Computed values

- Zn<sub>6</sub>HfSc<sub>2</sub> (P6/mmm, hexagonal): DFT (r2SCAN) ρλ along the worst axis 17.1 ×10⁻¹⁶ Ω m², transport spin polarization -12 %
- Ga<sub>2</sub>IrCa<sub>2</sub> (C2/c, monoclinic): DFT (r2SCAN) density of states at the Fermi energy including spin-orbit interaction 0.62 per eV per atom
- CuC3N3H4Cl (P-1): r²SCAN+rVV10 bulk modulus K 25 GPa
- Pt<sub>3</sub>ScCa<sub>2</sub>Si<sub>4</sub> (P-4m2, tetragonal): DFT (r2SCAN) main component V<sub>zz</sub> of the EFG tensor at Ca 1.32 ×10²¹ V/m², η<sub>Q</sub>(Ca) 0.38, size of the Ca NMR quadrupolar coupling C<sub>Q</sub> 1.30 MHz, highest ν<sub>NQR</sub>(Ca) 0.274 MHz, main component V<sub>zz</sub> of the EFG tensor at Sc 1.15 ×10²¹ V/m², η<sub>Q</sub>(Sc) 0.00